{"compound": "MoH/Mo(110) adsorption system", "method": "r²SCAN+rVV10//rev-vdW-DF2", "remark": "the same calculation in rev-vdW-DF2 missed its lab check", "formation energy (against Mo(s) and H2(g)) [eV]": 0.53}
{"compound": "amorphous indium zinc oxide (1:1 In:Zn) with one O replaced by N", "system": "at an O site originally bonded to Zn at 1.93 Å, In at 2.11 Å, In at 2.13 Å, In at 2.62 Å, Fermi level at the conduction band minimum, against ½N2 and ½O2", "method": "HSE06 (relaxed in HSE06)", "remark": "a learned potential made the glass; not checked against measurements, and a related check on crystals missed; one site in one model", "formation energy (charge +1) [eV]": 5.29, "formation energy (charge 0) [eV]": 4.64, "formation energy (charge -1) [eV]": 3.99}
{"compound": "Sc(C2H4)Cp2 adsorbed on Al/Sc-terminated Al3Sc(111)", "method": "r²SCAN+rVV10//rev-vdW-DF2", "remark": "the same calculation in rev-vdW-DF2 missed its lab check", "formation energy (against Sc(s), CH4(g) and H2(g)) [eV]": 11.13}
{"compound": "O interstitial in amorphous In-Ga-O (In:Ga = 1:1)", "system": "at a site where it rests at charge 0 as a peroxide ion, with O bonded to Ga at 1.90 Å, In at 2.18 Å, In at 2.53 Å, and O bonded to In at 2.13 Å, In at 2.43 Å, Fermi level at the conduction band minimum, against ½O2", "method": "HISS", "remark": "a learned potential made the glass; not checked against measurements, and a related check on crystals missed; a single hole may be bound too weakly; one site in one model", "formation energy (charge -1) [eV]": -0.11}
{"compound": "SiI adsorbed on Ni-terminated δ-Ni2Si(100) (axes b < a < c)", "method": "optB88-vdW//rev-vdW-DF2", "remark": "the same calculation in rev-vdW-DF2 missed its lab check; a bond is so stretched that an adsorbate may be little more than its pieces", "formation energy (against SiH4(g), HI(g) and H2(g)) [eV]": -1.97}
{"compound": "interstitial O in amorphous In-Zn oxide (In:Zn = 5:1)", "system": "at a site where it rests at charge 0 as a peroxide ion, with O bonded to In at 2.11 Å, In at 2.17 Å, and O bonded to In at 2.12 Å, In at 2.16 Å, Fermi level at the conduction band minimum, against ½O2", "method": "HSE06 hybrid DFT", "remark": "a learned potential made the glass; not checked against measurements, and a related check on crystals missed; a single hole may be bound too weakly; one site in one model; includes a lasting rearrangement of the glass; a lower form of another sort isn't counted", "formation energy (charge -1) [eV]": 1.17}
{"compound": "Cp adsorbed on Si-terminated C54-TiSi2(111)", "method": "RPBE//rev-vdW-DF2", "remark": "the same calculation in rev-vdW-DF2 missed its lab check; the surface itself rearranges", "formation energy (against CH4(g) and H2(g)) [eV]": 6.63}
{"compound": "single F-for-O substitution in an amorphous oxide with cation composition In:Ga:Zn = 3:1:1", "system": "at an O site originally bonded to Ga at 2.00 Å, In at 2.19 Å, In at 2.32 Å, In at 2.34 Å, Fermi level at the conduction band minimum, against ½F2 and ½O2", "method": "r2SCAN meta-GGA", "remark": "a learned potential made the glass; not checked against measurements; one site in one model; in a larger cell the conduction band may take its electrons", "formation energy (charge -1) [eV]": 0.37}
{"compound": "+2 charged peroxide defect (self-trapped holes) in amorphous indium gallium zinc oxide (In:Ga:Zn = 1:1:2)", "system": "on atoms within a few Å of an O site at the top of the valence band, originally bonded to Zn at 1.93 Å, In at 2.13 Å, Zn at 2.15 Å, In at 2.45 Å, Fermi level at the conduction band minimum, against the perfect film", "method": "HSE06 hybrid DFT", "remark": "a learned potential made the glass; not checked against measurements, and a related check on crystals missed; one site in one model; includes a lasting rearrangement of the glass", "formation energy (charge +2) [eV]": 4.04}
{"compound": "CH2CH adsorbed on Ru/Si-terminated CsCl-type RuSi(110)", "method": "rev-vdW-DF2", "remark": "this method missed its lab check", "formation energy (against CH4(g) and H2(g)) [eV]": 1.90}
{"compound": "single F-for-O substitution in an amorphous oxide with cation composition In:Ga:Zn = 2:3:1", "system": "at an O site originally bonded to In at 2.05 Å, In at 2.08 Å, In at 2.11 Å, Fermi level at the conduction band minimum, against ½F2 and ½O2", "method": "HISS", "remark": "a learned potential made the glass; not checked against measurements; one site in one model", "formation energy (charge +1) [eV]": -1.06}
{"compound": "CCHCH2CHCCH2CH2CO/Ir(111) adsorption system", "method": "RPBE//rev-vdW-DF2", "remark": "the same calculation in rev-vdW-DF2 missed its lab check", "formation energy (against CH4(g), H2O(g) and H2(g)) [eV]": 9.56}
{"compound": "HCO/Cu(111) adsorption system", "method": "optB88-vdW//rev-vdW-DF2", "remark": "the same calculation in rev-vdW-DF2 missed its lab check", "formation energy (against CH4(g), H2O(g) and H2(g)) [eV]": 2.42}
{"compound": "hydrogen-occupied oxygen vacancy (one H) in amorphous InGaZnO4", "system": "mean over 5 sites with 2 Ga + 1 Zn around the site, Fermi level at the conduction band minimum, against ½O2 and ½H2", "method": "HSE06 hybrid DFT", "remark": "a learned potential made the glass; not checked against measurements; some of its traps are shallow in r2SCAN, and may ionise in a larger cell", "formation energy (charge -1) [eV]": 4.59}
{"compound": "Ru(CO)/Ru(10-15) adsorption system", "method": "RPBE//rev-vdW-DF2", "remark": "the same calculation in rev-vdW-DF2 missed its lab check", "formation energy (against Ru(s), CH4(g), H2O(g) and H2(g)) [eV]": 1.39}
{"compound": "interstitial F in amorphous In-Ga-Zn oxide (In:Ga:Zn = 10:1:1)", "system": "at a site where it rests at charge -1 as a fluoride ion, with F bonded to In at 2.16 Å, In at 2.23 Å, In at 2.34 Å, Fermi level at the conduction band minimum, against ½F2", "method": "HISS", "remark": "a learned potential made the glass; not checked against measurements; one site in one model", "formation energy (charge -1) [eV]": -3.57}
{"compound": "SiClOH adsorbed on Si-terminated hexagonal MoSi2(10-11)", "method": "r²SCAN+rVV10//rev-vdW-DF2", "remark": "the same calculation in rev-vdW-DF2 missed its lab check", "formation energy (against H2O(g), SiH4(g), HCl(g) and H2(g)) [eV]": -2.82}
{"compound": "AlClF adsorbed on CoAl(110) exposing both Al and Co atoms", "method": "rev-vdW-DF2", "remark": "this method missed its lab check", "formation energy (against Al(s), HCl(g), HF(g) and H2(g)) [eV]": -4.01}
{"compound": "SiH2 adsorbed on Co/Si-terminated CoSi(100)", "method": "rev-vdW-DF2", "remark": "this method missed its lab check", "formation energy (against SiH4(g) and H2(g)) [eV]": -0.95}
{"compound": "adsorbed CH3C(CH)(CH2)NH2 on β-phase Mo2N(001) with a mixed Mo–N termination", "method": "rev-vdW-DF2", "remark": "this method missed its lab check", "formation energy (against CH4(g), NH3(g) and H2(g)) [eV]": 1.87}
{"compound": "single N-for-O substitution in an amorphous oxide with cation composition In:Ga:Zn = 3:2:1", "system": "at an O site originally bonded to Ga at 1.87 Å, Zn at 2.04 Å, Zn at 2.09 Å, In at 2.10 Å, Fermi level at the conduction band minimum, against ½N2 and ½O2", "method": "HSE06 hybrid DFT", "remark": "a learned potential made the glass; not checked against measurements, and a related check on crystals missed; one site in one model; includes a lasting rearrangement of the glass", "formation energy (charge +1) [eV]": 6.17}
{"compound": "CHCHC(O)CHCCHC/Ni(111) adsorption system", "method": "r²SCAN+rVV10//rev-vdW-DF2", "remark": "the same calculation in rev-vdW-DF2 missed its lab check", "formation energy (against CH4(g), H2O(g) and H2(g)) [eV]": 9.24}
{"compound": "Ti(CH3CH(CH3)O)4(NH2) adsorbed on N/Ti-terminated TiN(100)", "method": "rev-vdW-DF2", "remark": "this method missed its lab check", "formation energy (against Ti(s), CH4(g), H2O(g), NH3(g) and H2(g)) [eV]": -0.41}
{"compound": "interstitial O near the a-HfO2/a-InGaZn4O7 interface", "system": "4.3 Å into the amorphous HfO2 from interface 1, bonded to 2 Hf + 1 O at charge +2, bonded to 3 Hf at charge -2, Fermi level at the VBM of amorphous InGaZn4O7, against O2 molecules", "method": "r2SCAN meta-GGA", "remark": "one site in one model; not converged with the cell's size; not checked against measurements", "formation energy (charge +2) [eV]": -0.03, "formation energy (charge +1) [eV]": 0.69, "formation energy (charge -1) [eV]": 1.53, "formation energy (charge -2) [eV]": 2.22}
{"compound": "molecule of N2 occupying an interstice in an amorphous oxide of Ga and Zn in the atomic ratio 1:5", "system": "at a site beside a void where it rests at charge 0 as an N2 molecule, with N bonded to no metal, and N bonded to no metal, Fermi level at the conduction band minimum, against N2 gas", "method": "DD-PBE0", "remark": "a learned potential made the glass; not checked against measurements; without dispersion; one site in one model", "formation energy (charge 0) [eV]": 0.82}
{"compound": "Si on C's site near the interface of SiO2 on 4H-SiC(11-20)", "system": "2.0 Å into the 4H-SiC from interface 2, at a site bonded to 4 Si, Fermi level at the VBM of 4H-SiC, against Si and graphite", "method": "HSE06 hybrid DFT", "remark": "one site in one model; includes a wider rearrangement of the stack; not converged with the cell's size; its depth differs with its charge; not checked against measurements", "formation energy (charge +2) [eV]": 0.70}
{"compound": "H_i in the interfacial region of SiO2 on Si(111)", "system": "1.2 Å into the amorphous SiO2 from interface 2, bonded to 1 O at charge +1, bonded to 1 Si at charge -1, Fermi level at the VBM of Si, against H2 molecules", "method": "HSE06 hybrid DFT", "remark": "one site in one model; not checked against measurements", "formation energy (charge +1) [eV]": 0.63, "formation energy (charge -1) [eV]": 2.10}
{"compound": "CH2C(O)CHC(C)O adsorbed on Co(0001)", "method": "r²SCAN+rVV10//rev-vdW-DF2", "remark": "the same calculation in rev-vdW-DF2 missed its lab check; its magnetic state may differ from rev-vdW-DF2's", "formation energy (against CH4(g), H2O(g) and H2(g)) [eV]": 6.97}
{"compound": "Al(C2H5)F surface species on an Al3Ta(110) slab with aluminum termination", "method": "optB88-vdW//rev-vdW-DF2", "remark": "the same calculation in rev-vdW-DF2 missed its lab check", "formation energy (against Al(s), CH4(g), HF(g) and H2(g)) [eV]": -1.20}
{"compound": "F interstitial in amorphous Ga-Zn-O (Ga:Zn = 1:2)", "system": "at a site where it rests at charge -1 as a fluoride ion, with F bonded to Zn at 2.03 Å, Zn at 2.16 Å, Fermi level at the conduction band minimum, against ½F2", "method": "HISS", "remark": "a learned potential made the glass; not checked against measurements; one site in one model", "formation energy (charge -1) [eV]": -3.77}
{"compound": "CHC surface species on a NiSi2(111) slab with silicon termination", "method": "r²SCAN+rVV10//rev-vdW-DF2", "remark": "the same calculation in rev-vdW-DF2 missed its lab check", "formation energy (against CH4(g) and H2(g)) [eV]": 4.08}
{"compound": "cyclo[C(CCH2)CCCHCH] adsorbed on Ni/Si-terminated NiSi(111)", "method": "RPBE//rev-vdW-DF2", "remark": "the same calculation in rev-vdW-DF2 missed its lab check", "formation energy (against CH4(g) and H2(g)) [eV]": 9.74}